Simulation summary

GaNi$_{3}$Y$_{2}$ [P6$_{3}$/mmc] by DFT-r2SCAN => incompressibility 116 GPa
TiCdAg$_{3}$TlO$_{6}$ [P$\bar{6}$c2] by DFT-HSE06 => formation energy from the elements -1.11 eV per atom
Sr4ThO2(O2)4 [I4/m] by DFT-r2SCAN => formation energy from the elements -2.34 eV per atom
WIn$_{2}$O$_{6}$ [P2$_{1}$2$_{1}$2$_{1}$] by DFT-r2SCAN => formation energy from the elements -2.05 eV per atom
CoTiSi [Pnma] by DFT-PBEsol => net magnetization 0.00 Bohr magnetons per atom
MgLi$_{2}$GeSe$_{4}$ [I$\bar{4}$] by the study of doping limits (r²SCAN, against HSE06's band edges) => lowest Fermi level attainable by p-type doping, referenced to the VBM 0.92 eV, n-type Fermi-level pinning position below the conduction band edge 1.13 eV, lesser of the p-type doping limit above E$_{V}$ and the n-type doping limit below E$_{C}$ 0.92 eV
Ni$_{7}$Co$_{12}$Li$_{2}$ [P$\bar{3}$m1] by DFT-r2SCAN (remark: the magnetic order is undecided) => net magnetization 1.22 Bohr magnetons per atom
Mo$_{4}$KSe$_{2}$S$_{6}$(001) slab [P$\bar{1}$], slab: large by RPBE => RPBE ΔE$_{ads}$(*H) 0.15 eV, E$_{ads}$ of OH (RPBE) 1.26 eV, relative adsorption energy E$_{ad}$(H) − E$_{ad}$(OH) at the RPBE level -1.12 eV
W$_{2}$TeSe$_{3}$ [P$\bar{6}$m2] by DD-RSH-CAM with spin-orbit coupling => calculated bandgap 0.91 eV
MoAlSi [C2], (001) surface by DFT-r2SCAN => work function Φ 4.08 eV
ZrHf$_{2}$Ca$_{2}$C$_{3}$O$_{2}$ [I4/mmm] by DFT-r2SCAN => formation energy from the elements -1.81 eV per atom
Sc3Hf6Co8 [P4/m] by DFT-r2SCAN => elastic shear modulus 72 GPa, Young modulus 181 GPa
InLa$_{4}$RbTe$_{4}$ [P$\bar{3}$m1] by r²SCAN+rVV10 => volume 36.9 Å³ per atom
TaLi$_{5}$O$_{5}$ [C2/m], neutral vacant oxygen site, O-rich by DFT-r2SCAN => ΔE$_{f}$ 6.60 eV
WCo4GeB2 [#140] by DFT-r2SCAN => formation energy from the elements 0.01 eV per atom
Pa$_{3}$CsO$_{2}$N$_{4}$ [C2/c] by r²SCAN+rVV10 => volume 17.9 Å³ per atom